Calculated properties

Compound, System, Method, Remark, Result
amorphous In-Zn oxide (In:Zn = 5:1), "Zn atom (bonded to 4 O; 3.19 Å from the defect) at an O vacancy holding two H (charge +2; as one H on metal and a hydroxyl; the missing O was bonded to 4 In and 1 Zn; nearest metals Zn at 2.0 Å, In at 2.3 Å, In at 2.6 Å, In at 2.7 Å and In at 2.8 Å)", HSE06 on r2SCAN geometries, such values missed their lab check; a learned potential made the glass, C_Q(⁶⁷Zn) -23.6 MHz
amorphous InGaZnO4, "O atom (bonded to 2 In and 2 Ga; to 1 In and 2 Ga without the defect; 3.78 Å from the defect) at an O vacancy (charge +2; the missing O was bonded to 1 In, 1 Ga and 1 Zn; nearest metals In at 2.2 Å, Ga at 2.4 Å, Zn at 2.7 Å, Zn at 2.8 Å and In at 3.2 Å)", r2SCAN meta-GGA, such values missed their lab check; a learned potential made the glass, ¹⁷O quadrupole coupling C_Q (eQV_zz/h) -2.59 MHz; EFG asymmetry parameter η 0.71
clean (110) surface of tungsten, "reaction Mo(NtBu)2(NMe2)2 → Mo(NtBu)2(NMe2)* + NMe2* (Mo(NtBu)2(NMe2)2 = bis(tert-butylimido)bis(dimethylamido)molybdenum) at a full inhibitor layer of trimethoxy(propyl)silane (bound by Si(nPr)(OMe)3 → SiC5H13O2* + CH2O* + ½ H2; 2.0 per nm²), less one molecule per cell,, 1.48 nm² supercell, gas pressure 10 Pa", transition-state theory on r2SCAN+rVV10, "not checked against measurements; a higher saddle may lie on the way; an unconfirmed saddle; the product can fall back, so it assumes a further step that takes 1 s; the reference layer relaxed to a lower form; with estimated vibrations", "log10(net TOF / s⁻¹) at 150 °C, without competing reactions 0.0; log10(net TOF / s⁻¹) at 250 °C, without competing reactions -0.2; log10(net TOF / s⁻¹) at 350 °C, without competing reactions -3.0"
"Si(100)-(2×1), with one H on each dimer atom", "etch step (*Si)2(*SiH)Si(OH) + H2O(g) → (*Si)2Si(OH)2 + *SiH2 (H2O breaking the Si-Si dimer bond), 1.18 nm² cell", r2SCAN+rVV10, -, bond length of the newly formed Si–O bond in the product state 1.65 angstrom; bond length of the newly formed Si–H bond in the product state 1.48 angstrom